compound & space group & system & method & remark & result & lab value \\
\hline
Zr$_4$AgAl$_3$ & Pmmm & - & LDA & - & average DOS within approximately ±0.2 eV of the Fermi level 0.738 states/eV per atom & - \\
CrB-type YSi & Cmcm & -1.5% biaxial strain in the (100) plane & PBEsol & - & wavenumber of the lowest-lying optical phonon at the Brillouin zone centre (negative if imaginary) 152.1 cm-1 & - \\
2H-YCuO$_2$ & - & - & r2SCAN & - & wavenumber of the lowest-lying optical phonon at the Brillouin zone centre (negative if imaginary) 38.44 cm-1; mean clamped-ion dielectric constant 4.637; orientationally averaged refractive index in the long-wavelength limit 2.153; birefringence Δn (n$_e$ − n$_o$) -0.156 & - \\
Al$_2$AsPSe$_6$Te$_2$ & P1 & on the lattice of Ga2AsPSe6Te2 & r2SCAN50 & - & calculated direct band gap 3.404 eV & - \\
CsIrTe$_2$ & R$\bar{3}$m & - & r2SCAN & - & wavenumber of the lowest-lying optical phonon at the Brillouin zone centre (negative if imaginary) 50.05 cm-1; mean clamped-ion dielectric constant 10.87; orientationally averaged refractive index in the long-wavelength limit 3.296 & - \\
Al$_3$PSb$_2$ & Imm2 & +3% biaxial strain in the (001) plane & r2SCAN & without LO-TO splitting & highest optical phonon frequency at Γ 399 cm-1 & - \\
ZrNb$_2$Si$_6$ & C222 & - & r2SCAN+rVV10 & - & V/N 15 A^3/atom & - \\
Ti$_2$RuPtGa$_2$ & P$\bar{6}$m2 & - & SevenNet-l3i5 (machine-learned potential) & - & wavenumber of the lowest-lying optical phonon at the Brillouin zone centre (negative if imaginary) -63.12 cm-1 & - \\
WPtCu & P4/nmm & -2% biaxial strain in the (110) plane & PBEsol & - & average DOS within approximately ±0.2 eV of the Fermi level 0.435 states/eV per atom; strain energy per atom 10.46 meV atom⁻¹; mean biaxial stress (tension positive) -6.093 GPa & - \\
Ba$_2$GeSe$_4$ & Ama2 & - & SevenNet-0 (machine-learned potential) & - & formation energy per atom -1.4 eV/atom & - \\
CsRbPb$_2$STe$_2$ & Cm & +1.8% shear strain between [001] and [010] & r2SCAN & without LO-TO splitting & highest optical phonon frequency at Γ 228 cm-1 & - \\
Ca$_3$Ga$_2$As$_4$ & C2/c & - & rev-vdW-DF2 & - & V/N 25 A^3/atom & - \\
ordered Hf$_{0.75}$Zr$_{0.25}$O$_2$ & P2/m & - & vdW-DF3-opt1 & - & calculated VBM–CBM gap 3.8 eV & - \\
Na2HgSiS2Se2 & Fmm2 & - & PET-OMAD-S (machine-learned potential) & - & V/N 26 A^3/atom & - \\
PbAl$_2$S$_4$ & I422 & - & HSE06 & - & density 3.968 g/cm3; mean NN distance 2.386 angstrom; unit-cell parameter a 7.433 angstrom; unit cell dimension c 5.900 angstrom; average Pb-site bond length (8 nearest neighbors) 3.150 angstrom & PbAl2S4 (tetragonal): density = 4.08 g/cm³ (X-ray density) \\
CdZn$_4$S$_3$Se$_2$ & R3m & - & MACE-MPA-0 (machine-learned potential) & - & B$_0$ 59 GPa & - \\